First-principles data

We ran ωB97X-D3(BJ) on the gas-phase oxidative insertion of Rh(acac) into SiHCl3 to give RhH(SiCl3)(acac) (acac: acetylacetonate) (remark: the bond is only partly broken in the product) and found that its net atomic charge of Rh in the product from Hirshfeld population analysis is 0.21 e. We ran HSE06 on r2SCAN geometries on an O atom (bonded to 1 Ga and 3 Zn; 2.90 Å from the defect) at an O vacancy holding one H (charge +1; as H on metal; the missing O was bonded to 1 Ga and 2 Zn; nearest metals Ga at 1.7 Å, Zn at 1.9 Å, Zn at 2.1 Å, Ga at 3.2 Å and Zn at 3.2 Å) in amorphous Ga-Zn-O with Ga:Zn = 1:5 (remark: such values missed their lab check; a learned potential made the glass) and found that its C_Q(¹⁷O) is -2.09 MHz.